DFT (r2SCAN) predicts that LiPd2H4 in #63 has a magnetic moment of 0.00 μ_B/atom.
DFT (r2SCAN) predicts that LiGaTi2O6 in #12 has a magnetic moment of 0.00 μ_B/atom.
DFT-PBEsol predicts that the (110) surface of PdIn in Pm-3m has a surface energy of 0.95 J/m2.
r2SCANh predicts that CaPbTi2O6 in Pmn21 (remark: without LO-TO splitting) has a highest optical phonon frequency at Γ of 827 cm-1.
DFT (r2SCAN) predicts that Zr3RuOs2 in #164 has an E_f of -0.66 eV per atom.
DFT (r2SCAN) predicts that the (110) surface of Sc2RuAl in Fm-3m has a surface energy of 1.58 J/m2.
DFT-PBEsol gives Mg2HfB6 in #65 a theoretical band-gap energy of 0.00 eV.
DFT-PBEsol gives Fe5Co5Al6Si4 in #82 a lowest principal resistivity ρ_min at room temperature (phonon scattering only) of 3.24 μΩ·cm, a ratio of the largest to the smallest principal resistivity of 1.01, a resistivity due to phonon scattering at 77 K, calculated with Ziman's formula of 0.20 μΩ·cm, a temperature coefficient of the phonon-limited resistivity at room temperature of 0.445 % per K, an electron momentum relaxation time at room temperature (Drude model) of 138.4 fs and a ħω_p (PBEsol) of 3.30 eV.